{"formula": "tetragonal LaRh2Si2", "sg": "#139", "case": "structure optimized with r2SCAN", "xc": "LAK + Boltzmann transport with a constant mean free path", "remark": "the same calculation in r2SCAN missed its lab check; a component's sign depends on the scattering that is assumed", "ordinary RH (B ∥ a, B → 0, 295 K) [×10⁻¹⁰ m³/C]": 3.23, "ordinary Hall resistivity per unit field ρH/B at 295 K for weak B along c (negative for electron-like conduction) [×10⁻¹⁰ m³/C]": -4.43, "direction-averaged ordinary low-field Hall coefficient RH at 295 K (negative for electrons) [×10⁻¹⁰ m³/C]": 0.675}
{"formula": "L12 TiPd3", "sg": "Pm-3m", "case": "r2SCAN structure", "xc": "LAK + Boltzmann transport with a constant mean free path", "remark": "the same calculation in r2SCAN missed its lab check; the mean Hall coefficient's sign depends on the scattering that is assumed", "normal Hall coefficient at 295 K (low field, negative for n-type conduction) [×10⁻¹⁰ m³/C]": -8.85}
{"formula": "cubic SrHg", "sg": "#221", "case": "structure optimized with r2SCAN", "xc": "r2SCAN + Boltzmann transport with a constant relaxation time", "remark": "this method missed its lab check on Hall coefficients for a constant mean free path", "normal Hall coefficient at 295 K (low field, negative for n-type conduction) [×10⁻¹⁰ m³/C]": 0.057}
{"formula": "hexagonal LuNiP", "sg": "#194", "case": "structure optimized with r2SCAN", "xc": "LAK + Boltzmann transport with a constant relaxation time", "remark": "the same calculation in r2SCAN missed its lab check on Hall coefficients for a constant mean free path", "ordinary RH (B ∥ a, B → 0, 295 K) [×10⁻¹⁰ m³/C]": -1.44, "ordinary Hall resistivity per unit field ρH/B at 295 K for weak B along c (negative for electron-like conduction) [×10⁻¹⁰ m³/C]": 8.99, "direction-averaged ordinary low-field Hall coefficient RH at 295 K (negative for electrons) [×10⁻¹⁰ m³/C]": 2.03}
{"formula": "orthorhombic RuAl6", "sg": "#63", "case": "DFT-r2SCAN optimised structure, b0 < a0 < c0", "xc": "PBEsol + Boltzmann transport with a constant mean free path", "remark": "the same calculation in r2SCAN missed its lab check; a component's sign depends on the scattering that is assumed; so anisotropic that a polycrystal's value can lie far from the mean", "ordinary RH (B ∥ a, B → 0, 295 K) [×10⁻¹⁰ m³/C]": -1.01, "295 K ordinary Hall coeff. (low field, B along b, − for electrons, + for holes) [×10⁻¹⁰ m³/C]": -0.592, "ordinary Hall resistivity per unit field ρH/B at 295 K for weak B along c (negative for electron-like conduction) [×10⁻¹⁰ m³/C]": 9.50, "direction-averaged ordinary low-field Hall coefficient RH at 295 K (negative for electrons) [×10⁻¹⁰ m³/C]": 2.63}
{"formula": "cubic RbTe2O6", "sg": "#227", "case": "structure optimized with r2SCAN", "xc": "PBEsol + Boltzmann transport with a constant relaxation time", "remark": "the same calculation in r2SCAN missed its lab check on Hall coefficients for a constant mean free path; the mean Hall coefficient's sign depends on the scattering that is assumed", "normal Hall coefficient at 295 K (low field, negative for n-type conduction) [×10⁻¹⁰ m³/C]": -19.8}
{"formula": "cubic LiRhAl2", "sg": "#225", "case": "structure optimized with r2SCAN", "xc": "HSE06 + Boltzmann transport with a constant mean free path", "remark": "the same calculation in r2SCAN missed its lab check", "normal Hall coefficient at 295 K (low field, negative for n-type conduction) [×10⁻¹⁰ m³/C]": 0.607}
{"formula": "tetragonal BaCu6As2", "sg": "#123", "case": "structure optimized with r2SCAN", "xc": "HSE06 + Boltzmann transport with a constant mean free path", "remark": "the same calculation in r2SCAN missed its lab check", "ordinary RH (B ∥ a, B → 0, 295 K) [×10⁻¹⁰ m³/C]": 6.14, "ordinary Hall resistivity per unit field ρH/B at 295 K for weak B along c (negative for electron-like conduction) [×10⁻¹⁰ m³/C]": -3.51, "direction-averaged ordinary low-field Hall coefficient RH at 295 K (negative for electrons) [×10⁻¹⁰ m³/C]": 2.92}
{"formula": "monoclinic La3Ni4Ga2", "sg": "#12", "case": "r²SCAN geometry, b < c < a setting", "xc": "HSE06 + Boltzmann transport with a constant mean free path", "remark": "the same calculation in r2SCAN missed its lab check", "direction-averaged ordinary low-field Hall coefficient RH at 295 K (negative for electrons) [×10⁻¹⁰ m³/C]": 2.26}
{"formula": "B82-Zr2Al", "sg": "#194", "case": "structure optimized with r2SCAN", "xc": "r2SCAN + spin-orbit coupling + Boltzmann transport with a constant mean free path", "remark": "the same calculation in r2SCAN missed its lab check; a component's sign depends on the scattering that is assumed", "ordinary RH (B ∥ a, B → 0, 295 K) [×10⁻¹⁰ m³/C]": -0.157, "ordinary Hall resistivity per unit field ρH/B at 295 K for weak B along c (negative for electron-like conduction) [×10⁻¹⁰ m³/C]": 3.62, "direction-averaged ordinary low-field Hall coefficient RH at 295 K (negative for electrons) [×10⁻¹⁰ m³/C]": 1.10}
{"formula": "cubic YNi2", "sg": "#227", "case": "structure optimized with r2SCAN", "xc": "LAK + Boltzmann transport with a constant relaxation time", "remark": "the same calculation in r2SCAN missed its lab check on Hall coefficients for a constant mean free path; the mean Hall coefficient's sign depends on the scattering that is assumed", "normal Hall coefficient at 295 K (low field, negative for n-type conduction) [×10⁻¹⁰ m³/C]": 3.88}
{"formula": "Pd3Pb2Se2", "sg": "R-3m", "case": "r2SCAN structure", "xc": "r2SCAN + spin-orbit coupling + Boltzmann transport with a constant mean free path", "remark": "the same calculation in r2SCAN missed its lab check; the mean Hall coefficient's sign depends on the scattering that is assumed", "ordinary RH (B ∥ a, B → 0, 295 K) [×10⁻¹⁰ m³/C]": -4.06, "ordinary Hall resistivity per unit field ρH/B at 295 K for weak B along c (negative for electron-like conduction) [×10⁻¹⁰ m³/C]": 13.3, "direction-averaged ordinary low-field Hall coefficient RH at 295 K (negative for electrons) [×10⁻¹⁰ m³/C]": 1.73}
{"formula": "D024 TiPt3", "sg": "#194", "case": "structure optimized with r2SCAN", "xc": "r2SCAN + spin-orbit coupling + Boltzmann transport with a constant mean free path", "remark": "the same calculation in r2SCAN missed its lab check", "ordinary RH (B ∥ a, B → 0, 295 K) [×10⁻¹⁰ m³/C]": -0.052, "ordinary Hall resistivity per unit field ρH/B at 295 K for weak B along c (negative for electron-like conduction) [×10⁻¹⁰ m³/C]": 82.7, "direction-averaged ordinary low-field Hall coefficient RH at 295 K (negative for electrons) [×10⁻¹⁰ m³/C]": 27.5}
{"formula": "RhGa3", "sg": "Cmcm", "case": "r2SCAN structure, axes a < c < b", "xc": "r2SCAN + spin-orbit coupling + Boltzmann transport with a constant mean free path", "remark": "the same calculation in r2SCAN missed its lab check", "ordinary RH (B ∥ a, B → 0, 295 K) [×10⁻¹⁰ m³/C]": 4.01, "295 K ordinary Hall coeff. (low field, B along b, − for electrons, + for holes) [×10⁻¹⁰ m³/C]": 1.17, "ordinary Hall resistivity per unit field ρH/B at 295 K for weak B along c (negative for electron-like conduction) [×10⁻¹⁰ m³/C]": 1.56, "direction-averaged ordinary low-field Hall coefficient RH at 295 K (negative for electrons) [×10⁻¹⁰ m³/C]": 2.25}
{"formula": "NbNiP2", "sg": "Pnma", "case": "r2SCAN structure, axes b < a < c", "xc": "r2SCAN + spin-orbit coupling + Boltzmann transport with a constant mean free path", "remark": "the same calculation in r2SCAN missed its lab check", "ordinary RH (B ∥ a, B → 0, 295 K) [×10⁻¹⁰ m³/C]": 8.73, "295 K ordinary Hall coeff. (low field, B along b, − for electrons, + for holes) [×10⁻¹⁰ m³/C]": 2.79, "ordinary Hall resistivity per unit field ρH/B at 295 K for weak B along c (negative for electron-like conduction) [×10⁻¹⁰ m³/C]": 0.439, "direction-averaged ordinary low-field Hall coefficient RH at 295 K (negative for electrons) [×10⁻¹⁰ m³/C]": 3.99}
{"formula": "tetragonal Ni8Bi8SI", "sg": "#75", "case": "structure optimized with r2SCAN", "xc": "HSE06 + Boltzmann transport with a constant mean free path", "remark": "the same calculation in r2SCAN missed its lab check; a component's sign depends on the scattering that is assumed; so anisotropic that a polycrystal's value can lie far from the mean", "ordinary RH (B ∥ a, B → 0, 295 K) [×10⁻¹⁰ m³/C]": 1.93, "ordinary Hall resistivity per unit field ρH/B at 295 K for weak B along c (negative for electron-like conduction) [×10⁻¹⁰ m³/C]": -12.0, "direction-averaged ordinary low-field Hall coefficient RH at 295 K (negative for electrons) [×10⁻¹⁰ m³/C]": -2.73}